DFT results

amorphous InGaZnO4 of low density (5.24 g/cm³), O atom (neighbours Ga at 1.88 Å (which has 4 O), Zn at 1.98 Å (4 O), In at 2.24 Å (7 O); 2.75 Å from the defect) at an O vacancy (charge +1; the missing O was bonded to 1 In, 2 Ga and 1 Zn; nearest metals Ga at 1.8 Å, Ga at 1.9 Å, In at 2.7 Å, Zn at 2.9 Å and Zn at 3.7 Å) | HSE06 on r²SCAN geometries (remark: not checked against measurements; a learned potential made the glass; this form is never the stable one in HSE06) | oxygen-17 isotropic hyperfine coupling (HFC): -27.4 MHz | ¹⁷O hyperfine coupling Axx (smallest-magnitude principal value): -15.9 MHz | ¹⁷O hyperfine coupling Ayy (intermediate-magnitude principal value): -16.3 MHz | largest-magnitude principal value of the ¹⁷O hyperfine tensor: -49.9 MHz